Computed values

V3Si2O8 (space group P21/c, #14) by hybrid DFT (HSE06) -> mean atomic volume 10.9 Å^3/atom
Ti3V5O16 (space group Cm) by r2SCAN+U -> theoretical Eg^dir 0.72 eV
ReNb11Sr8Tl4O40 (space group P4, #75) by DFT (r2SCAN) -> mean atomic volume 14.6 Å^3/atom
HgPt6Mg5 (space group P4/mmm, #123) by DFT (r2SCAN) -> ΔHf -0.78 eV atom⁻¹
Cu2SiO3 (space group P-42m) by DFT (r2SCAN) -> electronic part of the relative permittivity at the r²SCAN level 2.31
CuReO4 (space group Fd-3m) by r2SCAN+U+rVV10 -> shear modulus μ 10 GPa, Young's modulus 29 GPa
Ga7Ag16TlB8O32 (space group I-4, #82) by r2SCANh -> theoretical Eg (with SOC) 1.22 eV, density 6.89 g/cc, E_hull (compound itself excluded from the hull) 80 meV per atom
Hf2NiGd4O12 (space group P-1, #2) by DFT (r2SCAN) -> bulk modulus 176 GPa
Nb4Ga2Li3O8 (space group P-3m1, #164) by DFT (r2SCAN) -> density 5.99 g/cc, cohesive energy per atom 5.77 eV atom⁻¹, total density of states (TDOS) at EF 0.043 per eV per atom
Ir4Si3As2Te3(101) surface (space group P-1, #2) by r2SCAN+rVV10 -> surface formation energy 1.67 J/m^2
ScCu2YTeSe3 (space group Pm, #6) by hybrid DFT (HSE06) -> theoretical energy band gap 1.33 eV
GaCu2BTe4 (space group I-42m, #121) by hybrid DFT (HSE06) -> theoretical energy band gap 0.44 eV
PdFe (space group C2/m, #12) by DFT (r2SCAN) -> ΔHf -0.08 eV atom⁻¹
GaCu6Ge (space group Pmm2, #25) by DFT (r2SCAN) -> bulk modulus 147 GPa
InIrHo (space group P-62m, #189) by DFT (r2SCAN) -> ΔHf -0.83 eV atom⁻¹
MgB2C(001) surface (space group Cmcm, #63) by DFT (r2SCAN) -> surface formation energy 1.52 J/m^2